DFT results

When mobile holes (h⁺) in BiIn$_{2}$S$_{4}$ (space group Imma) is calculated with HSE06+SOC, the Seebeck coefficient (1e+18 cm⁻³ doping, 900 K) is -11 μV K⁻¹, the Seebeck coefficient (1e+19 cm⁻³ doping, 900 K) is -11 μV K⁻¹, the Seebeck coefficient (1e+20 cm⁻³ doping, 900 K) is -11 μV K⁻¹ and the Seebeck coefficient (1e+21 cm⁻³ doping, 900 K) is -15 μV K⁻¹.

We ran r²SCAN+U on Zn$_{2}$NiSeO$_{6}$ (space group C2/c) and found that its root-mean-square displacement of zinc atoms along a at 298 K is 0.080 Å, its b-axis RMS displacement of Zn at 298 K is 0.081 Å, its rms displacement of Zn along c at 298 K is 0.078 Å, its root-mean-square displacement of nickel atoms along a at 298 K is 0.077 Å, its b-axis RMS displacement of Ni at 298 K is 0.064 Å and its rms displacement of Ni along c at 298 K is 0.061 Å.